Computed values

PBEsol on HSE06 geometries predicts that the N_O-N_O associate in hexagonal lanthanum sesquioxide in P-3m1 (charge +1, spin 1/2, on the O site with 6 La at a mean 2.73 Å and the O site with 4 La at a mean 2.39 Å, about Cs symmetry, nucleus: La with 2 N at 2.34 to 2.70 Å and 5 O at 2.35 to 3.01 Å, 2.7 Å from the atom with the most spin, mean of 2 alike) (remark: this charge is never the stable one; the isotropic part lacks core polarization) has a ¹³⁹La Fermi contact hyperfine coupling of 0.14 MHz and an anisotropic ¹³⁹La hyperfine coupling constant b (A∥ = a + 2b) of 5.55 MHz.